First-principles data

At the DFT-r2SCAN level, 24R-SiC [#160] shows an electron Fröhlich coupling constant of 0.465, a Fröhlich coupling constant α for holes of 0.648, an E_b (hole polaron) of 79 meV and a polaronic hole mass of 1.6 m₀.